DFT results

According to r²SCAN, Be3CdZn2S6 in P3m1 has a mean electron mass of 0.44 electron masses.

At the TASK level, CaIn2TiO6 in R3 shows a mean electron mass of 2.77 electron masses.

At the TASK level, LiHf2N3 in P-3m1 shows a mean electron mass of 0.62 electron masses.

According to GGA-PBEsol, MgZnSe2 in Pna21 has a mean electron mass of 0.15 electron masses.